DFT results

Q: What does ωB97M-V//ωB97X-D3(BJ) give for Ni(C$_{2}$H$_{4}$)(CO)⁺ → Ni(C$_{2}$H$_{4}$)⁺ + CO (gas phase) (remark: not checked against measurements; unsure, as CCSD(T) disagrees; the double hybrid and the other functionals disagree)?
A: The dissociation energy at 0 K is 1.47 eV.

Task: estimate the ωB97M-V//ωB97X-D3(BJ) result for the gas-phase dissociation AlMe(AsH3)⁺ → AlMe + AsH3⁺ (remark: not checked against measurements).
Answer: dissociation energy at 0 K 2.94 eV

Q: What does ωB97M-V//ωB97X-D3(BJ) give for the gas-phase unimolecular decomposition of the AlH$_{2}$(OSiH$_{3}$) cation to AlH(OSiH$_{3}$) + H⁺ (remark: not checked against measurements)?
A: The dissociation energy at 0 K is 6.77 eV.

Q: What does ωB97M-V//ωB97X-D3(BJ) give for the gas-phase dissociation ZnMe(OAc)⁺ → Zn(OAc)⁺ + CH3 (remark: not checked against measurements)?
A: The dissociation energy at 0 K is 1.50 eV.

Q: What does ωB97M-V//ωB97X-D3(BJ) give for the splitting of a free, rearranged Ru(O)H$_{2}$⁺ ion into neutral RuH$_{2}$ and a singly charged oxygen cation (remark: not checked against measurements)?
A: The dissociation energy at 0 K is 10.77 eV.

Task: estimate the ωB97M-V//ωB97X-D3(BJ) result for loss of I⁻ from gaseous LuI⁻ leaving a neutral Lu atom (remark: not checked against measurements; includes a large, rough spin-orbit shift; an atom's spin-orbit lowering may be too small; more diffuse functions might bind the anion more).
Answer: dissociation energy at 0 K 1.31 eV

Task: estimate the ωB97M-V//ωB97X-D3(BJ) result for the gas-phase reaction C$_{2}$H$_{5}$⁻ → CH$_{3}$⁻ + CH$_{2}$ (parent molecule: ethyl radical) (remark: not checked against measurements; more diffuse functions might bind the anion more; the ion is at best metastable).
Answer: dissociation energy at 0 K 3.98 eV

Task: estimate the ωB97M-V//ωB97X-D3(BJ) result for the Cl⁻ + SiFClBr dissociation channel of isolated SiFCl$_{2}$Br⁻ (remark: not checked against measurements).
Answer: dissociation energy at 0 K 2.01 eV